Relaxed structures from a DFT study of these cases:
- an N vacancy with added OH near the interface of Si3N4 on the polar faces of GaN
- an N vacancy near the interface of Si3N4 on the polar faces of GaN

They can include metastable forms and reference structures, such as a clean host or a free molecule. Learned potentials proposed many of the starting structures, and made any amorphous part.

A periodic cell (Ga75H22N145OSi50), relaxed in r2SCAN:
293
Lattice="11.4786 0 0 -0.4415 11.4701 0 -0.2932 -0.2245 23.9293" pbc="T T T"
H 7.215 10.32 0.019
N 10.159 1.231 0.444
N 0.032 6.625 0.546
N 9.182 4.4 0.687
N 1.687 0.431 0.831
N 6.989 1.965 0.795
N 3.837 2.712 0.848
N 0.763 3.562 0.84
N 6.128 4.977 0.771
N 2.168 8.855 0.821
N 10.536 9.634 0.772
N 4.301 11.092 0.789
N 3.059 5.77 0.855
N 8.297 7.351 0.92
N 5.256 8.075 0.885
N 7.41 10.407 1.005
Ga 8.733 2.496 1.257
Ga 10.129 7.838 1.338
Ga 9.227 10.97 1.308
Ga 0.404 1.674 1.36
Ga 5.69 3.168 1.418
Ga 10.948 4.866 1.419
Ga 4.749 6.26 1.418
Ga 1.79 7.027 1.356
Ga 0.841 10.181 1.375
Ga 6.525 0.277 1.457
Ga 3.369 0.9 1.462
Ga 2.583 4.085 1.472
Ga 7.843 5.555 1.459
Ga 6.989 8.615 1.542
Ga 3.914 9.337 1.494
N 0.355 1.736 3.332
N 8.792 2.5 3.27
N 10.965 4.818 3.332
N 1.701 7.087 3.334
N 10.102 7.837 3.295
N 0.816 10.12 3.346
N 9.215 10.936 3.283
N 6.527 0.198 3.405
N 3.471 0.945 3.409
N 5.651 3.255 3.376
N 2.569 4 3.412
N 7.869 5.536 3.372
N 4.813 6.315 3.386
N 6.991 8.613 3.443
N 3.908 9.364 3.41
Ga 1.678 0.445 3.988
Ga 10.091 1.233 3.987
Ga 7.01 1.993 3.971
Ga 3.898 2.73 4.037
Ga 0.802 3.501 4.001
Ga 9.208 4.262 3.983
Ga 6.097 5.026 4.024
Ga 3.023 5.805 3.988
Ga -0.043 6.589 3.985
Ga 8.334 7.328 3.987
Ga 2.12 8.858 4.014
Ga 10.528 9.643 3.952
Ga 7.451 10.423 3.997
Ga 5.225 8.083 4.06
Ga 4.34 11.155 4.065
N 10.095 1.22 5.946
N 7.007 1.982 5.941
N 9.213 4.268 5.934
N -0.044 6.555 5.916
N 8.309 7.33 5.912
N 10.523 9.634 5.899
N 7.447 10.409 5.944
N 1.685 0.453 5.956
N 3.899 2.737 5.988
N 0.811 3.498 5.956
N 6.107 5.026 5.965
N 3.023 5.803 5.951
N 5.22 8.097 5.996
N 2.13 8.871 5.958
N 4.341 11.157 6.01
Ga 10.091 7.834 6.498
Ga 6.563 0.2 6.609
Ga 3.438 0.959 6.632
Ga 0.378 1.721 6.629
Ga 8.767 2.483 6.592
Ga 5.671 3.239 6.6
Ga 2.575 4.023 6.605
Ga 10.983 4.782 6.582
Ga 7.879 5.548 6.558
Ga 4.783 6.3 6.605
Ga 1.71 7.087 6.588
Ga 7.003 8.624 6.572
Ga 3.885 9.368 6.623
Ga 0.799 10.141 6.604
Ga 9.215 10.9 6.586
N 10.081 7.787 8.382
N 8.769 2.484 8.549
N 11 4.774 8.538
N 7.87 5.55 8.498
N 1.718 7.102 8.536
N 7 8.635 8.522
N 9.22 10.897 8.526
N 6.557 0.189 8.576
N 3.438 0.965 8.592
N 0.391 1.721 8.609
N 5.666 3.235 8.554
N 2.579 4.029 8.566
N 4.788 6.297 8.555
N 3.881 9.36 8.569
N 0.8 10.142 8.558
Ga 9.21 4.295 9.118
Ga -0.061 6.597 9.1
Ga 8.34 7.345 9.087
Ga 5.238 8.094 9.144
Ga 10.092 1.19 9.199
Ga 6.998 1.979 9.192
Ga 3.893 2.755 9.218
Ga 0.835 3.511 9.243
Ga 6.126 5.021 9.159
Ga 3.009 5.816 9.204
Ga 2.104 8.883 9.237
Ga 10.506 9.554 9.225
Ga 7.479 10.402 9.204
Ga 4.323 11.146 9.18
Ga 1.691 0.416 9.287
N -0.071 6.712 11.047
N 8.397 7.431 11.031
N 9.21 4.362 11.05
N 6.165 5.022 11.113
N 5.264 8.077 11.088
N 4.294 11.117 11.126
N 10.077 1.245 11.15
N 7.002 1.983 11.166
N 3.905 2.795 11.18
N 0.826 3.572 11.242
N 3.005 5.847 11.159
N 2.123 8.899 11.22
N 7.48 10.428 11.195
N 1.73 0.453 11.292
Ga 10.191 8.285 11.28
Ga 10.959 4.941 11.628
Ga 6.495 0.174 11.729
Ga 8.786 2.586 11.694
Ga 7.913 5.675 11.693
Ga 4.809 6.279 11.708
Ga 7.034 8.611 11.701
Ga 3.516 1.003 11.848
Ga 5.686 3.255 11.776
Ga 1.658 7.103 11.812
Ga 3.941 9.303 11.753
Ga 0.359 1.75 11.858
Ga 2.601 4.091 11.926
Ga 9.114 11.093 12.044
Ga 1.006 10.194 12.189
N 10.563 9.873 12.48
H 0.218 1.575 13.398
H 3.853 1.179 13.462
H 10.49 9.66 13.473
N 6.097 0.012 13.561
N 8.943 2.955 13.558
N 10.809 5.2 13.584
N 8.101 5.771 13.628
N 5.024 6.114 13.609
N 7.019 8.273 13.599
N 2.945 4.299 13.81
N 1.374 7.191 13.755
O 9.982 7.666 13.764
N 4.088 8.679 13.76
N 5.569 3.165 13.857
N 8.983 0.059 14.018
H -0.002 4.516 13.978
H 6.539 3.398 14.099
Si 9.163 4.566 14.08
H 4.285 9.622 14.133
N 1.697 9.865 14.062
Si 8.38 7.374 14.184
Si 5.515 7.616 14.202
Si -0.188 6.779 14.307
Si 4.557 4.664 14.359
H 0.448 2.662 14.463
Si 2.424 8.347 14.523
Si 5.524 1.346 14.556
H 9.285 11.037 14.556
Si 6.921 11.231 14.668
Si 8.79 1.759 14.759
N 0.553 3.403 15.164
N 7.196 1.425 15.307
Si 2.178 3.908 15.277
Si 0.945 10.613 15.321
N 1.511 0.823 15.539
N 9.214 4.331 15.749
N 10.698 10.623 15.697
N 4.632 0.446 15.922
N 10.084 1.841 15.937
N 3.376 2.738 15.852
N 5.711 7.652 15.917
N 8.482 7.874 15.864
N 6.579 10.187 15.944
N -0.379 6.777 16.041
N 4.711 4.836 16.094
Si 10.621 3.459 16.189
N 2.82 8.027 16.203
Si -0.117 0.799 16.297
Si 3.018 1.184 16.305
H 9.037 5.11 16.369
N 1.955 5.254 16.413
Si 7.044 8.604 16.454
Si 9.812 7.582 16.921
Si 4.395 7.92 16.924
Si 5.259 10.867 16.94
Si 4.544 3.343 16.991
N 1.31 10.039 16.955
H 6.407 2.047 17.062
Si 3.454 5.395 17.214
Si 0.508 5.74 17.184
Si -0.351 10.195 17.332
N 11.074 4.205 17.631
Si 2.528 9.155 17.641
N 4.261 9.567 17.559
N 5.693 2.355 17.73
H 6.816 6.04 17.844
N 2.588 1.36 17.947
N -0.153 0.314 18.018
N 10.31 8.91 17.959
N 9.399 6.43 18.103
N 4.081 6.69 18.12
N 6.856 0.12 18.188
N 3.499 4.002 18.206
N 7.096 8.766 18.165
H 2.046 0.617 18.361
N 0.61 6.741 18.611
H 8.738 2.134 18.672
Si 7.927 5.985 18.808
Si 7.373 10.36 18.896
Si 2.674 2.736 18.952
N 9.64 2.199 19.138
Si 10.061 3.879 19.071
Si 5.915 1.274 19.163
N 8.355 4.42 19.347
Si 10.36 0.68 19.439
Si 10.569 6.505 19.391
N 2.118 8.835 19.365
N 8.981 10.665 19.52
Si 6.505 8.122 19.733
Si 10.111 9.29 19.666
Si 4.285 6.269 19.844
N 4.976 -0.069 19.96
N 1.296 3.024 19.975
Si 1.61 7.258 19.969
N 3.813 2.299 20.134
N 10.928 4.97 20.091
N 5.433 4.895 20.179
N 2.572 5.851 20.289
N 7.5 6.856 20.257
N 9.902 7.763 20.334
N 4.899 7.918 20.29
N 6.64 9.751 20.329
N 6.402 2.468 20.381
Si 7.116 4.032 20.449
N 2.144 0.313 20.518
Si 1.126 4.646 20.628
N -0.025 9.883 20.613
Si 1.722 10.058 20.604
Si 3.777 0.738 20.806
Si 4.898 3.362 20.77
Si 4.782 9.734 20.818
N 10.991 0.929 21.146
Si 1.132 1.592 21.065
H -0.383 10.701 21.125
Si 8.695 7.365 21.484
H 0.169 8.227 21.539
N 0.707 7.361 21.579
N 3.14 9.872 21.694
Si 7.262 10.093 21.928
N 8.363 0.284 22.151
N 7.364 4.297 22.183
N 0.775 4.825 22.333
N 8.207 8.744 22.326
N 4.516 3.635 22.425
N 9.546 6.02 22.37
N 5.532 10.147 22.415
H 7.564 0.821 22.509
N 4.08 0.938 22.481
Si 9.803 1.256 22.511
N 1.678 2.298 22.544
N 10.123 3.031 22.522
H 5.498 6.117 22.571
Si -0.163 6.231 22.663
Si 8.969 4.39 22.845
Si 5.786 4.719 22.954
Si 4.053 10.828 22.972
Si 3.429 2.402 23.058
Si 0.382 3.346 23.051
H 1.94 8.631 23.729
H 10.17 9.395 23.681
H 7.947 7.273 23.839
H 4.991 7.9 23.794

A periodic cell (Ga75H22N145OSi50), relaxed in r2SCAN:
293
Lattice="11.4786 0 0 -0.4415 11.4701 0 -0.2932 -0.2245 23.9293" pbc="T T T"
H 7.242 10.321 0.025
N 10.163 1.237 0.451
N 0.034 6.635 0.554
N 9.187 4.412 0.685
N 6.998 1.974 0.805
N 3.846 2.723 0.842
N 0.764 3.571 0.847
N 6.138 4.989 0.76
N 2.172 8.865 0.834
N 10.542 9.643 0.787
N 4.314 11.098 0.789
N 1.691 0.439 0.853
N 3.061 5.784 0.872
N 8.307 7.365 0.927
N 5.269 8.087 0.894
N 7.421 10.413 1.014
Ga 8.745 2.507 1.248
Ga 10.137 7.847 1.348
Ga 9.235 10.981 1.317
Ga 0.405 1.685 1.362
Ga 5.697 3.183 1.406
Ga 10.952 4.882 1.42
Ga 4.759 6.269 1.408
Ga 1.786 7.037 1.364
Ga 0.845 10.189 1.386
Ga 6.535 0.283 1.452
Ga 3.381 0.909 1.451
Ga 2.587 4.091 1.463
Ga 7.85 5.569 1.456
Ga 3.921 9.346 1.492
Ga 7.003 8.624 1.556
N 0.357 1.75 3.342
N 8.799 2.515 3.272
N 10.968 4.842 3.343
N 10.106 7.857 3.314
N 9.222 10.947 3.301
N 6.537 0.207 3.407
N 3.478 0.957 3.406
N 5.658 3.272 3.37
N 2.573 4.012 3.409
N 7.877 5.56 3.381
N 4.82 6.327 3.383
N 1.695 7.1 3.353
N 3.912 9.373 3.414
N 0.816 10.131 3.364
N 7.005 8.623 3.464
Ga 1.685 0.46 3.982
Ga 10.092 1.247 3.99
Ga 7.016 2.007 3.958
Ga 3.905 2.744 4.023
Ga 0.805 3.52 3.995
Ga 9.211 4.277 3.981
Ga 6.104 5.04 4.02
Ga 3.029 5.818 3.976
Ga -0.05 6.613 4.013
Ga 8.352 7.345 4.016
Ga 2.124 8.871 4.02
Ga 10.532 9.656 3.976
Ga 7.458 10.436 4.007
Ga 5.232 8.092 4.056
Ga 4.347 11.167 4.054
N 7.009 1.998 5.934
N 9.212 4.286 5.936
N 3.025 5.82 5.944
N 10.527 9.657 5.942
N 1.688 0.468 5.959
N 10.092 1.235 5.957
N 3.905 2.754 5.975
N 0.81 3.524 5.954
N 6.115 5.044 5.966
N -0.066 6.596 5.963
N 8.342 7.354 5.964
N 5.229 8.106 5.994
N 2.131 8.887 5.973
N 7.454 10.424 5.963
N 4.345 11.17 6
Ga 6.561 0.22 6.599
Ga 3.448 0.977 6.615
Ga 0.379 1.743 6.616
Ga 8.763 2.503 6.587
Ga 5.675 3.254 6.592
Ga 2.583 4.038 6.589
Ga 10.977 4.802 6.582
Ga 7.883 5.563 6.566
Ga 4.784 6.312 6.601
Ga 1.714 7.095 6.589
Ga 10.102 7.887 6.599
Ga 7.003 8.637 6.58
Ga 3.897 9.382 6.609
Ga 0.81 10.164 6.616
Ga 9.215 10.924 6.609
N 8.758 2.508 8.544
N 5.668 3.248 8.546
N 2.587 4.038 8.546
N 10.985 4.81 8.536
N 7.877 5.575 8.511
N 1.716 7.099 8.536
N 6.995 8.64 8.532
N 3.894 9.369 8.549
N 6.548 0.205 8.564
N 3.447 0.981 8.571
N 0.386 1.746 8.59
N 4.787 6.303 8.553
N 10.105 7.91 8.559
N 0.814 10.163 8.593
N 9.212 10.924 8.574
Ga 9.205 4.308 9.13
Ga -0.049 6.609 9.133
Ga 8.325 7.363 9.118
Ga 5.229 8.097 9.149
Ga 10.087 1.241 9.199
Ga 6.992 1.989 9.195
Ga 3.896 2.764 9.212
Ga 0.839 3.54 9.209
Ga 6.122 5.027 9.161
Ga 3.013 5.813 9.205
Ga 2.137 8.872 9.215
Ga 7.443 10.413 9.198
Ga 4.316 11.154 9.174
Ga 1.707 0.465 9.272
Ga 10.54 9.693 9.267
N 10.07 1.255 11.146
N 9.2 4.348 11.061
N 6.136 4.995 11.116
N -0.057 6.647 11.076
N 8.338 7.382 11.056
N 5.24 8.062 11.089
N 4.27 11.107 11.11
N 6.991 1.968 11.164
N 3.891 2.771 11.168
N 0.84 3.579 11.178
N 3.001 5.82 11.157
N 2.148 8.845 11.163
N 7.433 10.407 11.171
N 1.711 0.459 11.252
N 10.535 9.726 11.314
Ga 10.967 4.868 11.647
Ga 10.09 7.9 11.627
Ga 6.468 0.165 11.729
Ga 8.769 2.569 11.713
Ga 7.863 5.617 11.711
Ga 4.793 6.263 11.719
Ga 6.985 8.607 11.71
Ga 0.365 1.775 11.814
Ga 5.661 3.222 11.789
Ga 1.689 7.083 11.833
Ga 3.923 9.301 11.771
Ga 3.487 0.98 11.85
Ga 2.595 4.063 11.927
Ga 9.133 11.022 11.896
Ga 0.925 10.125 11.983
H 0.242 1.889 13.333
H -0.342 11.271 13.385
N 6.051 -0.037 13.548
H 3.795 1.136 13.453
N 8.91 2.963 13.568
N 10.797 5.216 13.585
N 8.111 5.793 13.627
N 4.992 6.097 13.616
O 9.983 7.741 13.643
N 6.975 8.269 13.598
N 5.537 3.126 13.843
N 2.917 4.25 13.807
N 1.38 7.208 13.756
N 4.045 8.706 13.766
N 1.561 9.867 13.922
N 8.971 0.004 13.952
H -0.022 4.538 14.039
H 6.505 3.341 14.107
Si 9.15 4.571 14.099
H 4.285 9.643 14.132
Si 8.344 7.395 14.185
Si 5.463 7.609 14.213
Si -0.167 6.787 14.302
Si 4.526 4.625 14.351
H 0.395 2.69 14.47
Si 2.356 8.447 14.544
H 9.236 10.967 14.527
Si 5.469 1.283 14.574
Si 0.454 10.907 14.611
Si 6.903 11.188 14.63
Si 8.765 1.728 14.739
N 0.498 3.445 15.159
N 7.173 1.378 15.268
Si 2.158 3.835 15.287
N 1.354 0.862 15.447
N 10.642 10.579 15.732
N 3.301 2.599 15.846
N 9.191 4.354 15.763
N 8.503 7.895 15.84
N 4.594 0.368 15.917
N 10.024 1.839 15.935
N 5.688 7.633 15.918
N 6.577 10.162 15.925
N -0.38 6.794 16.012
N 4.673 4.736 16.074
Si 10.584 3.454 16.198
N 2.772 8.117 16.214
Si -0.204 0.773 16.339
Si 2.868 1 16.318
H 9.05 5.149 16.373
N 1.958 5.234 16.39
Si 7.037 8.588 16.449
Si 9.852 7.643 16.915
Si 4.355 7.913 16.92
Si 5.262 10.836 16.936
H 6.382 2.014 17.049
Si 4.463 3.232 16.964
Si 3.457 5.346 17.201
Si 0.518 5.732 17.169
N 1.532 10.369 17.178
Si -0.118 10.224 17.302
N 11.06 4.206 17.63
N 4.328 9.524 17.611
N 5.656 2.3 17.713
Si 2.571 9.249 17.699
H 6.832 6.052 17.831
N 10.474 8.933 17.927
N -0.173 0.325 18.013
N 2.508 1.374 17.951
N 9.416 6.471 18.078
N 4.07 6.656 18.092
N 6.875 0.099 18.176
N 3.478 3.965 18.191
N 7.138 8.748 18.155
H 2.103 0.594 18.442
N 0.637 6.716 18.601
H 8.727 2.137 18.714
Si 7.951 6.002 18.786
Si 7.4 10.344 18.885
Si 2.637 2.729 18.953
Si 5.927 1.249 19.144
Si 10.066 3.876 19.078
N 9.637 2.199 19.165
N 8.362 4.43 19.322
Si 10.366 0.672 19.429
Si 10.587 6.513 19.371
N 2.167 8.799 19.411
N 9.002 10.644 19.51
Si 10.169 9.298 19.617
Si 6.517 8.113 19.72
Si 4.286 6.259 19.822
N 4.982 -0.072 19.959
N 1.273 3.019 19.993
Si 1.633 7.24 19.969
N 3.786 2.301 20.141
N 10.926 4.979 20.092
N 5.437 4.89 20.16
N 7.52 6.854 20.248
N 2.582 5.827 20.296
N 9.919 7.778 20.304
N 4.913 7.902 20.274
N 6.65 9.742 20.318
N 6.401 2.468 20.351
Si 7.115 4.038 20.421
N 2.156 0.302 20.544
Si 1.124 4.644 20.633
N 0 9.877 20.613
Si 1.742 10.043 20.61
Si 4.896 3.357 20.746
Si 3.786 0.741 20.807
Si 4.794 9.724 20.812
Si 1.135 1.581 21.075
H -0.368 10.683 21.132
N 10.996 0.917 21.155
Si 8.717 7.378 21.463
H 0.182 8.222 21.525
N 0.713 7.352 21.579
N 3.163 9.866 21.707
Si 7.279 10.087 21.915
N 8.373 0.282 22.147
N 7.372 4.296 22.165
N 0.776 4.825 22.341
N 8.223 8.742 22.327
N 4.529 3.635 22.411
N 9.554 6.03 22.368
N 5.553 10.143 22.413
H 7.566 0.821 22.483
N 4.101 0.94 22.484
Si 9.811 1.255 22.499
N 10.127 3.031 22.527
N 1.683 2.294 22.555
H 5.507 6.121 22.558
Si -0.159 6.235 22.659
Si 8.975 4.397 22.832
Si 5.797 4.722 22.934
Si 3.44 2.406 23.047
Si 4.073 10.827 22.965
Si 0.386 3.346 23.053
H 1.939 8.64 23.741
H 10.175 9.402 23.695
H 7.963 7.297 23.845
H 5.014 7.921 23.803

A periodic cell (Ga75H22N145OSi50), relaxed in r2SCAN:
293
Lattice="11.4786 0 0 -0.4415 11.4701 0 -0.2932 -0.2245 23.9293" pbc="T T T"
H 7.27 10.277 0.015
N 10.162 1.228 0.441
N 0.031 6.625 0.546
N 9.183 4.401 0.685
N 1.691 0.425 0.832
N 6.997 1.959 0.789
N 3.842 2.71 0.84
N 0.763 3.564 0.839
N 6.136 4.974 0.767
N 2.174 8.847 0.82
N 10.544 9.628 0.776
N 4.304 11.087 0.775
N 3.063 5.766 0.859
N 8.308 7.346 0.927
N 5.271 8.069 0.886
N 7.424 10.394 1.005
Ga 8.741 2.492 1.251
Ga 10.138 7.833 1.347
Ga 9.239 10.965 1.312
Ga 6.535 0.264 1.436
Ga 3.377 0.896 1.449
Ga 0.408 1.672 1.351
Ga 5.697 3.163 1.407
Ga 10.949 4.867 1.421
Ga 4.756 6.253 1.414
Ga 1.79 7.019 1.357
Ga 0.849 10.174 1.376
Ga 2.586 4.079 1.467
Ga 7.848 5.551 1.464
Ga 3.924 9.33 1.479
Ga 7.003 8.605 1.554
N 0.365 1.727 3.327
N 8.806 2.489 3.265
N 10.974 4.814 3.34
N 1.704 7.071 3.341
N 10.117 7.829 3.307
N 9.232 10.922 3.29
N 6.545 0.182 3.391
N 3.486 0.935 3.397
N 5.665 3.245 3.367
N 2.579 3.986 3.408
N 7.885 5.53 3.381
N 4.826 6.299 3.382
N 3.924 9.349 3.397
N 0.828 10.108 3.35
N 7.013 8.596 3.457
Ga 1.694 0.439 3.975
Ga 10.103 1.221 3.985
Ga 7.024 1.98 3.957
Ga 3.913 2.718 4.026
Ga 0.812 3.49 3.997
Ga 9.22 4.247 3.986
Ga 6.113 5.012 4.022
Ga 3.035 5.789 3.98
Ga -0.038 6.582 4.007
Ga 8.36 7.316 4.01
Ga 2.138 8.843 4.004
Ga 10.544 9.63 3.965
Ga 7.467 10.412 3.998
Ga 4.356 11.142 4.045
Ga 5.24 8.067 4.051
N 1.707 0.443 5.943
N 10.109 1.199 5.946
N 7.026 1.966 5.928
N 9.229 4.244 5.938
N 3.039 5.778 5.944
N 8.356 7.313 5.948
N 2.158 8.844 5.949
N 10.549 9.619 5.923
N 7.468 10.39 5.948
N 3.921 2.721 5.977
N 0.824 3.481 5.953
N 6.133 5.008 5.964
N -0.044 6.548 5.951
N 5.244 8.071 5.984
N 4.359 11.138 5.987
Ga 6.575 0.188 6.592
Ga 3.465 0.942 6.616
Ga 0.391 1.701 6.625
Ga 8.782 2.46 6.597
Ga 5.693 3.218 6.596
Ga 2.592 3.997 6.597
Ga 10.994 4.756 6.591
Ga 7.903 5.524 6.568
Ga 4.801 6.276 6.595
Ga 1.731 7.06 6.582
Ga 10.121 7.84 6.572
Ga 7.023 8.6 6.566
Ga 3.917 9.35 6.603
Ga 0.843 10.13 6.579
Ga 9.233 10.887 6.596
N 6.568 0.175 8.546
N 5.691 3.209 8.549
N 11.008 4.745 8.546
N 7.906 5.527 8.511
N 4.808 6.261 8.542
N 1.739 7.057 8.528
N 10.134 7.84 8.514
N 7.022 8.592 8.508
N 3.926 9.335 8.543
N 0.88 10.126 8.53
N 9.243 10.865 8.548
N 3.472 0.941 8.572
N 0.399 1.686 8.601
N 8.786 2.45 8.552
N 2.592 3.987 8.556
Ga 9.224 4.248 9.148
Ga -0.027 6.551 9.121
Ga 8.357 7.324 9.104
Ga 5.26 8.056 9.132
Ga 10.102 1.166 9.233
Ga 7.018 1.948 9.208
Ga 3.918 2.723 9.213
Ga 0.851 3.469 9.241
Ga 6.147 4.99 9.156
Ga 3.035 5.767 9.191
Ga 2.167 8.832 9.201
Ga 10.613 9.624 9.175
Ga 7.461 10.374 9.174
Ga 4.35 11.121 9.181
Ga 1.732 0.411 9.266
N 8.379 7.351 11.043
N 9.214 4.272 11.081
N 6.162 4.971 11.109
N 3.026 5.765 11.139
N -0.03 6.565 11.061
N 5.274 8.02 11.067
N 10.709 9.616 11.112
N 7.429 10.374 11.114
N 4.31 11.079 11.123
N 10.073 1.126 11.186
N 7.012 1.94 11.174
N 3.911 2.735 11.167
N 0.84 3.474 11.239
N 2.2 8.791 11.161
N 1.745 0.396 11.253
Ga 10.144 7.873 11.587
Ga 10.977 4.803 11.652
Ga 7.896 5.585 11.703
Ga 4.816 6.236 11.698
Ga 7.02 8.589 11.686
Ga 3.969 9.266 11.734
Ga 6.517 0.137 11.76
Ga 8.798 2.472 11.777
Ga 5.683 3.202 11.775
Ga 1.709 7.022 11.796
Ga 3.512 0.943 11.856
Ga 0.358 1.648 11.864
Ga 2.611 4.016 11.918
Ga 0.966 10.064 11.948
Ga 9.215 10.779 11.858
H 9.303 9.878 13.122
H 0.25 1.523 13.407
H 3.758 1.154 13.458
N 6.059 0.062 13.587
N 8.886 2.989 13.614
N 10.801 5.194 13.59
N 8.114 5.816 13.624
N 4.995 6.119 13.6
O 10.017 7.697 13.619
N 6.972 8.278 13.576
N 1.391 7.154 13.723
N 4.056 8.704 13.738
N 5.522 3.179 13.83
N 2.917 4.292 13.796
H -0.027 4.51 14.026
N 1.529 9.826 13.953
H 6.492 3.391 14.088
Si 9.143 4.594 14.103
Si 8.357 7.432 14.148
H 4.27 9.646 14.108
N 8.882 0.233 14.188
Si 5.481 7.624 14.191
Si 4.528 4.666 14.344
Si -0.166 6.769 14.283
H 0.415 2.655 14.477
Si 2.378 8.373 14.478
H 9.23 11.134 14.484
Si 5.465 1.378 14.582
Si 6.879 11.317 14.723
Si 8.711 1.825 14.868
N 0.525 3.412 15.16
Si 0.855 10.623 15.247
Si 2.155 3.906 15.265
N 7.073 1.517 15.382
N 1.461 0.831 15.521
N 10.639 10.652 15.7
N 3.345 2.731 15.844
N 9.207 4.384 15.772
N 8.489 7.935 15.814
N 4.564 0.435 15.926
N 5.694 7.664 15.903
N 6.514 10.207 15.94
N 10.04 1.899 16.024
N -0.398 6.814 16.005
N 4.681 4.831 16.081
Si 10.607 3.494 16.208
N 2.797 8.056 16.158
Si -0.169 0.817 16.302
Si 2.961 1.177 16.303
H 9.04 5.163 16.394
N 1.932 5.272 16.384
Si 7.024 8.639 16.425
Si 9.796 7.621 16.899
Si 4.367 7.934 16.901
N 1.282 10.045 16.89
Si 5.209 10.874 16.938
H 6.35 2.046 17.043
Si 4.507 3.341 16.987
Si 3.428 5.401 17.194
Si 0.494 5.769 17.166
Si -0.365 10.215 17.311
N 11.074 4.247 17.637
Si 2.494 9.173 17.605
N 4.228 9.567 17.56
N 5.647 2.354 17.733
H 6.798 6.051 17.83
N 2.534 1.377 17.944
N 10.302 8.929 17.95
N -0.159 0.322 18.026
N 9.379 6.459 18.073
N 4.047 6.702 18.094
N 7.093 8.777 18.141
N 6.832 0.127 18.179
N 3.46 4.014 18.194
H 1.96 0.653 18.349
H 8.758 2.154 18.64
N 0.593 6.767 18.589
Si 7.913 6.001 18.789
Si 2.641 2.75 18.948
Si 7.359 10.373 18.878
N 9.637 2.219 19.149
Si 10.057 3.899 19.074
Si 5.901 1.283 19.152
N 8.347 4.439 19.332
N 2.086 8.859 19.34
Si 10.35 0.692 19.438
Si 10.55 6.529 19.367
N 8.963 10.68 19.514
Si 6.492 8.133 19.709
Si 10.097 9.309 19.654
Si 4.264 6.284 19.82
N 4.958 -0.053 19.95
N 1.266 3.041 19.976
Si 1.591 7.28 19.951
N 3.781 2.321 20.136
N 10.914 5.003 20.088
N 5.414 4.91 20.163
N 7.487 6.868 20.241
N 2.551 5.871 20.274
N 9.884 7.779 20.318
N 4.883 7.929 20.262
N 6.625 9.76 20.31
N 6.384 2.483 20.368
Si 7.105 4.044 20.434
N 2.127 0.327 20.517
Si 1.11 4.667 20.623
N -0.042 9.894 20.613
Si 1.704 10.073 20.59
Si 3.76 0.754 20.796
Si 4.882 3.378 20.757
Si 4.767 9.745 20.797
N 10.979 0.937 21.148
Si 1.117 1.605 21.065
H -0.4 10.708 21.13
Si 8.68 7.378 21.471
H 0.151 8.241 21.531
N 0.691 7.376 21.57
N 3.126 9.877 21.677
Si 7.246 10.102 21.911
N 8.351 0.292 22.149
N 7.36 4.305 22.172
N 0.764 4.837 22.33
N 8.191 8.754 22.317
N 4.514 3.642 22.418
N 9.534 6.035 22.369
N 5.519 10.151 22.397
H 7.553 0.829 22.51
N 4.071 0.942 22.472
Si 9.795 1.261 22.505
N 1.671 2.308 22.543
N 10.118 3.038 22.522
H 5.494 6.12 22.571
Si -0.174 6.243 22.655
Si 8.964 4.398 22.839
Si 5.786 4.722 22.948
Si 3.426 2.409 23.048
Si 0.377 3.357 23.048
Si 4.043 10.829 22.955
H 1.937 8.619 23.727
H 10.178 9.387 23.684
H 7.961 7.263 23.845
H 5.019 7.893 23.796
